Calculated properties

Formula & Symmetry & Case & Method & Defect formation enthalpy ΔH_f [eV] \\
\hline
magnesium indium aluminum oxide (Mg3InAlO6) & R3m & neutral Mg vacancy (VMg) (site 3 of 3), vs. pure elements, 33 atoms/cell & PBEsol & 8.94 \\